With PBEsol+SOC, we obtain for MgTb (space group Pm-3m) a magnetic moment of 3.05 Bohr magnetons per atom.

Calculations on a thin (001)-oriented layer of CsNaS2Zn (approximately 8 Å thick, indexed in the ordered unit cell, with Te on the outermost S sites) with GGA-PBEsol yield a ⟨d_NN⟩ of 2.648 angstrom, a geometric thickness (center to center of the outermost atoms) of 8.278 angstrom and a separation between a replacement atom and the closest atom in the rest of the thin film of 2.478 angstrom.

Calculations on AuBa2Sb(110) surface (space group Fm-3m) (film 5.7 angstroms in thickness) with GGA-PBEsol yield an electron affinity of 2.59 eV.

Calculations on CdHg3Te4(11-20) surface (space group R3m) (film 4.6 angstroms in thickness) with PET-OMat-S (machine-learned potential) yield a surface energy per unit area of 0.09 J/m^2.